Al8Ir2Ge (space group C2/m, no. 12), (010) surface, t_film = 7.1 Å / r2SCAN / ⟨dNN⟩: 2.483 angstrom / geometric slab thickness excluding atomic radii: 4.962 angstrom / separation of the closest pair of atoms: 2.435 angstrom
Mn2CrC (space group Cmcm, no. 63), (110) surface, t_film = 12.6 Å / PBEsol (remark: doubtful) / ⟨dNN⟩: 2.001 angstrom / geometric slab thickness excluding atomic radii: 12.28 angstrom / separation of the closest pair of atoms: 1.963 angstrom
Ti2N (space group P-31m, no. 162), (10-11) surface, t_film = 6.5 Å / r2SCAN / ⟨dNN⟩: 2.012 angstrom / geometric slab thickness excluding atomic radii: 5.563 angstrom / separation of the closest pair of atoms: 1.939 angstrom
GaRuMg (space group I4mm, no. 107), (110) surface, t_film = 11.2 Å / r2SCAN / ⟨dNN⟩: 2.578 angstrom / geometric slab thickness excluding atomic radii: 9.149 angstrom / separation of the closest pair of atoms: 2.453 angstrom